First-principles data

formula; symmetry; case; functional; remark; result
Ni3Si; Pm-3m; +4.5% shear strain between [110] and [001]; r²SCAN; without LO-TO splitting; highest phonon wavenumber at q = 0 (without LO–TO splitting) 350 cm-1
NiPtTi2Ge2; R3m; -; PBEsol; doubtful; static relative permittivity 26.6
AlZn2PN4; I-4; -; r²SCAN; -; hole effective mass (harmonic mean over directions) 1.159 m0
RbScGeBr2Cl4; C2; -; PBEsol; doubtful; m_e* 8.76 m0
Pt2Mo; I4/mmm; -; mTASK; -; computed E_gap 0.00 eV
PbMoF6; R-3m; on the lattice of BaMoF6; TASK; -; "D(E) averaged from about 0.2 eV below to about 0.2 eV above E_F 1.036 states/eV per atom; DOS spin polarization near E_F 100 %; max. atomic spin moment m_s 1.872 Bohr magnetons"
Cd3Mg3Se2Te4; P3m1; -0.5% biaxial strain in the (0001) plane; r²SCAN; -; "frequency of the lowest Γ-point optical mode (negative values denote imaginary frequencies) 20.58 cm-1; ε_∞ (isotropic average) 5.848; orientationally averaged refractive index in the long-wavelength limit 2.418"
InScLiCa; F-43m; on the lattice of CaMgScIn; PBEsol; -; frequency of the lowest Γ-point optical mode (negative values denote imaginary frequencies) 125.0 cm-1
In3Ga3As2Bi4; Pmm2; -; EV93; -; D(E) averaged from about 0.4 eV below to about 0.4 eV above E_F 0.094 states/eV per atom
Ga2Ir2Sc; I4/mmm; -; HSE06; -; volume 16.9 Å^3/atom
Ni2ScSi2; I4/mmm; -; PBEsol; -; bulk modulus K 156 GPa
Ga5InB2Sb8; R3m; -3% uniaxial strain along [11-20], other dimensions held; PBEsol; -; "E_strained − E_unstrained 7.982 meV per atom; σ_uniaxial (tensile > 0) -3.216 GPa"
Ir7Ti; Fm-3m; +2% biaxial strain in the (001) plane; PBEsol; -; volume 14.4 Å^3/atom
Zn2SrAs2; I4/mmm; -; HSE06; -; "crystal density 5.569 g/cm3; mean nearest-neighbor separation 2.727 Å; unit-cell edge length a 4.049 Å; c 13.40 Å; average of the 4 shortest interatomic distances from the Zn site 2.567 Å"
Ni2YSi2; I4/mmm; -; rev-vdW-DF2; -; D(E) averaged from about 0.2 eV below to about 0.2 eV above E_F 0.615 states/eV per atom
RuPtTi2Si2; Pmn21; -; LAK; -; D(E) averaged from about 0.4 eV below to about 0.4 eV above E_F 0.609 states/eV per atom
InVPF6; P3; -; TASK; -; net spin moment 0.33 μB per atom
ZnRu2Cr; Fm-3m; at 10 GPa; HISS; -; computed E_gap 0.00 eV
RuMoCr2; R-3m; on the lattice of Cr2MoFe; PBEsol+DMFT; -; "largest long-lived d-shell local moment in the paramagnetic state 0.426 Bohr magnetons; maximum short-time (τ = 0) d-shell moment 1.988 Bohr magnetons; mass enhancement m*/m 1.329"
MoTa3GeP3; Amm2; -; WC; -; D(E) averaged from about 0.2 eV below to about 0.2 eV above E_F 0.259 states/eV per atom
Ag2MgSiS4; I-42m; -; PBEsol; -; "G_H 17.89 GPa; E_Hill 49.33 GPa; single-crystal elastic constant C11 83.88 GPa; single-crystal elastic constant C12 61.10 GPa; single-crystal elastic constant C13 59.09 GPa"
AlGa3P2As2; R3m; +3% biaxial strain in the (11-20) plane; BLYP; -; computed E_gap 0.53 eV
PtPdGe; P63mc; -; PET-OMat-S (machine-learned potential); -; frequency of the lowest Γ-point optical mode (negative values denote imaginary frequencies) 74.88 cm-1
Zn3Cd4S6Se; R3m; -0.5% biaxial strain in the (0001) plane; r²SCAN; without LO-TO splitting; highest phonon wavenumber at q = 0 (without LO–TO splitting) 336 cm-1